Computed values

When an In atom (bonded to 5 O at 2.06 to 2.22 Å) in amorphous 5:1:3 indium-gallium-zinc oxide (defect-free, melt-quenched sample 6) is calculated with DFT (r2SCAN) (remark: such values missed their lab check, which had only other elements; a learned potential made the glass), the quadrupole coupling C_Q of ¹¹⁵In is -178 MHz and the field-gradient asymmetry η is 0.66.